TASK run on In dangling bond (backed by two As and one O) with Si in place of the In near the interface of HfO2 on In-terminated InAs(001), 0.2 Å into the InAs from interface 1, the upper cation-terminated (001) face of InAs against HfO2 (remark: one site in one model; shallow levels aren't counted) finished: charge state stable throughout the band gap of InAs = 1 e